r²SCAN with HSE06 band edges run on magnesium orthosilicate (space group P-3m1) (remark: only lower bounds) finished: n-type doping limit below the CBM = 0.86 eV